First-principles data

Sr₂VO₄ (#14)
functional: r²SCAN+U
rms displacement along one axis at 298 K (Sr): 0.089 Å
rms displacement along one axis at 298 K (V): 0.074 Å
rms displacement along one axis at 298 K (O): 0.106 Å

V₄Fe₂Si₅ (#72)
functional: r2SCAN
rms displacement along one axis at 298 K (V): 0.062 Å
rms displacement along one axis at 298 K (Fe): 0.065 Å
rms displacement along one axis at 298 K (Si): 0.064 Å